{"compound": "clean wurtzite ZnO(101̄0)", "system": "Si atom (in Cl3Si; bonded to 3 Cl, and to Zn of the surface) of the adsorbed product of the step SiCl3* → SiCl2* + Cl* (earlier: Si2Cl6 dissociates at its bond to SiCl3; SiCl3 = trichlorosilyl), 0.75 nm⁻² coverage", "method": "r2SCAN+rVV10", "remark": "the product may have lower forms", "shortest bond length Si-Cl [Å]": 2.05, "longest bond length Si-Cl [Å]": 2.18, "bond length Si-Zn (to the surface) [Å]": 2.34, "height above the adsorbate-free surface's top heavy atom [Å]": 2.4}